Sr2PdZn4Si3 (P-4m2, #115) by DFT (r2SCAN) -> wavelength (dip in reflectance) 750 nm, reflectance (dip in reflectance) 39 %
Li4GdTcO6 (C2, #5) by DFT (r2SCAN) -> mean electron effective mass 40.00 electron masses